DFT results

1. CuPtSb in F-43m, (110) facet, film thickness 8.6 Å: PBEsol workfunction 4.88 eV
2. VRuNiGa in I-4m2, (100) facet, film thickness 5.7 Å: PBEsol workfunction 4.65 eV
3. ZrTi3Te8, neutral Zr-on-Ti antisite in a sheet, 36-atom cell: r²SCAN+rVV10 workfunction 4.97 eV
4. AgInSn2 in P4/mmm, (110) facet, film thickness 4.7 Å: HSE06 (remark: doubtful) workfunction 4.48 eV